Calculated properties

Formula	Case	Method	Remark	Result
amorphous SiO2 with 4.1 F per nm²	MoCl5 adsorbed, 1.45 nm² cell	optB88-vdW//r2SCAN+rVV10	not checked against measurements; one patch of a glass that a learned potential made; the slab has a lower form	molecular adsorption energy (negative if bound) -0.83 eV
the gas-phase dissociative ionization e⁻ + C2HF → C2F⁺ + H + 2 e⁻	parent molecule: fluoroacetylene	PBE0-D3(BJ)//ωB97X-D3(BJ)	-	thermochemical threshold energy at 0 K 16.66 eV
MoHCp(CO)3 adsorbed on Mo(110)	-	detailed balance with unit sticking on RPBE//rev-vdW-DF2	the same calculation in rev-vdW-DF2 missed its lab check on binding energies; some starts fell apart, so it may be short-lived	log10 of the desorption rate constant in s⁻¹ (200 °C) -10.5; log10 of the desorption rate constant in s⁻¹ (300 °C) -5.0; log10 of the desorption rate constant in s⁻¹ (400 °C) -1.2
clean m-HfO2(-111)	surface O atom (bonded to H and 2 Hf; donating an H bond to O; 0.1 Å above the adsorbate-free surface's top heavy atom) beside reacted H2O (split into OH (on Hf) and H (on O)), coverage 0.76 per nm²	HSE06 ΔSCF on r2SCAN+rVV10 geometries	its lab check passed, but had no case like this; other products may be lower	core-level O 1s binding energy (from the vacuum level of the adsorbate-free surface, calibrated to one measured line) 536.46 eV; core-level O 1s binding-energy shift (relative to the substrate's own line) 0.98 eV